First-principles data

slab model of the tetragonal ZrO2 (100) surface (P42/nmc, free-standing, 8 cation layers), 3 O replaced with 3 NH per face per 37 Å² surface unit cell, indices based on a 3.6 × 3.6 × 5.2 Å unit cell
functional: r2SCAN+rVV10
remark: not checked against measurements; it may have no barrier to the lower form; sensitive to the arrangement of H; only metastable
effective coordination number (ECoN) of cation layer 1 from the higher-vacuum-level surface: 5.6
effective coordination number (ECoN) of cation layer 2 from the higher-vacuum-level surface: 6.3
effective coordination number (ECoN) of cation layer 3 from the higher-vacuum-level surface: 7.0
effective coordination number (ECoN) of cation layer 4 from the higher-vacuum-level surface: 7.0
effective coordination number (ECoN) of cation layer 5 from the higher-vacuum-level surface: 6.8
effective coordination number (ECoN) of cation layer 6 from the higher-vacuum-level surface: 7.2

vacuum-separated HfO2 (101) slab containing 8 cation planes and constructed from the non-centrosymmetric orthorhombic structure (space group Pca2_1), P ∥ c, F⁻(ads) on the P+ face and substitutional F_O on the P− face, 2 of each per 36 Å² cell
functional: r2SCAN+rVV10
remark: not checked against measurements; it may have no barrier to the lower form; only metastable
effective coordination number (ECoN) of cation layer 1 from the positive polar face: 5.3
effective coordination number (ECoN) of cation layer 2 from the positive polar face: 6.9
effective coordination number (ECoN) of cation layer 3 from the positive polar face: 6.7
effective coordination number (ECoN) of cation layer 4 from the positive polar face: 6.9
effective coordination number (ECoN) of cation layer 5 from the positive polar face: 6.5
effective coordination number (ECoN) of cation layer 6 from the positive polar face: 6.4